[PBEsol ΔSCF on r2SCAN geometries] α-quartz SiO₂, nearest-neighbor Hf_Si–Liᵢ pair, charge +1, atom: Li with 4 O at 1.98 to 1.99 Å and 1 Si at 2.59 Å, part of the defect (remark: such values missed their lab check, which had only other elements): core-level Li 1s binding-energy shift (relative to interstitial Li at charge +1) = -0.18 eV